Calculated properties

We ran r2SCAN on magnesium aluminum germanide (Mg₄Al₃Ge₄) [C2/m] and found that its share of sunlight that a flat surface absorbs is 36 %, its plasmonic quality −ε1/ε2 at 300 nm is 1.12, its reflectance at 300 nm is 72 %, its transmittance of daylight through a film 10 nm thick is 13 % and its contrast of the reflectance between polarisations at 300 nm is 7 points.

When ZrV2O7 (cubic, Pa-3) is measured, the density is 3.0223 g/cm³ (ceramic, 300 K, XRD Rietveld refinement). We ran r2SCAN on ZrV2O7 [R-3] and found that its density is 2.61 g/cm³, its energy above competing phases is -35 meV/atom and its cohesive energy is 6.38 eV/atom.